{"formula": "Pt in fcc Cu: grain-boundary diffusion, Σ9 (221)[1-10] symmetric tilt", "xc": "RPBE", "remark": "the same calculation in r2SCAN missed its lab check", "E_segr vs the solute in its ground-state site in bulk Cu (<0 = bound) [eV]": -0.06}